Calculated properties

SnSi7C8 [Cm] by TPSS (remark: doubtful) → CBM effective mass 0.35 m₀